DFT results

According to DFT (r2SCAN), a freestanding sheet of S2Se2SnZr [Cm] (1 layer) (remark: doubtful: it includes the strain energy of another functional's geometry) has a formation energy per atom of -1.0 eV atom⁻¹. At the hybrid DFT (HSE06) level, CaMgS2 [Cmcm] shows a formation energy per atom of -1.9 eV atom⁻¹. At the hybrid DFT (HSE06) level, Pb5SnTe6 [C2/m] (remark: doubtful: it includes the strain energy of another functional's geometry) shows a formation energy per atom of -0.4 eV atom⁻¹. At the r²SCAN+D3(BJ) level, HfSe2Te2Zr [Pm] shows a formation energy per atom of -1.3 eV atom⁻¹. At the DFT (r2SCAN) level, CaPt2Y [Amm2] shows a formation energy per atom of -1.2 eV atom⁻¹. At the hybrid DFT (HSE06) level, C4NbTaTi2 [P4mm] (remark: doubtful: it includes the strain energy of another functional's geometry) shows a formation energy per atom of -0.9 eV atom⁻¹. At the hybrid DFT (HSE06) level, Ba2Se3Sr2Te [I4/mmm] shows a formation energy per atom of -2.2 eV atom⁻¹. At the DFT (r2SCAN) level, FeMn11Ni2Pd2Pt4 [I4mm] (remark: doubtful: it relaxed to a cell whose proportions differ from the given one's by over 8%) shows a formation energy per atom of -0.4 eV atom⁻¹. According to DFT (PBEsol), AuCl4Na5 [C2/m] has a formation energy per atom of -1.4 eV atom⁻¹. According to optB88-vdW, La2Au2Al [P4/mbm] (remark: doubtful: it includes the strain energy of another functional's geometry) has a formation energy per atom of -0.7 eV atom⁻¹. According to hybrid DFT (HSE06), ordered LaIn0.25Ga0.75 [R-3m] (remark: doubtful: it includes the strain energy of another functional's geometry) has a formation energy per atom of -0.6 eV atom⁻¹. At the DFT (LDA) level, Zr6IrBiSb [P-6] (remark: doubtful: it includes the strain energy of another functional's geometry) shows a formation energy per atom of -0.6 eV atom⁻¹. At the DFT (PBEsol) level, CN3Ti6 [P21/m] shows a formation energy per atom of -1.4 eV atom⁻¹. At the DFT (PBEsol) level, O5Pb3Ti [P21] shows a formation energy per atom of -1.8 eV atom⁻¹. At the PET-OMat-S (machine-learned potential) level, BaCaSb [P4/nmm] shows a formation energy per atom of -0.9 eV atom⁻¹. According to SevenNet-0 (machine-learned potential), Ni2GaGe2 [Pmmn] has a formation energy per atom of -0.3 eV atom⁻¹. At the DFT (PBEsol) level, Ba6PtAs2 [C2/m] shows a formation energy per atom of -0.8 eV atom⁻¹. According to DFT (PBEsol), Al4CoCu2 [Cm] has a formation energy per atom of -0.2 eV atom⁻¹. At the PET-OMat-S (machine-learned potential) level, Hf3Zr3B3N2 [Cm] shows a formation energy per atom of -1.0 eV atom⁻¹. At the r²SCAN+SOC level, ordered SnAs0.8P0.2 [I4/mmm] (remark: doubtful: it includes the strain energy of another functional's geometry) shows a formation energy per atom of 0.0 eV atom⁻¹. According to r²SCAN+rVV10, Al3Co2Pd [P4/mmm] has a formation energy per atom of -0.6 eV atom⁻¹. At the PET-MAD-S 1.6 (machine-learned potential) level, Mo4NbRu2Ti [R-3m] shows a formation energy per atom of 0.0 eV atom⁻¹. At the BEEF-vdW level, BiInF6 [R-3] (remark: doubtful: it includes the strain energy of another functional's geometry) shows a formation energy per atom of -2.6 eV atom⁻¹. At the DFT (r2SCAN) level, AlCu3La2 [P63/mmc] shows a formation energy per atom of -0.3 eV atom⁻¹.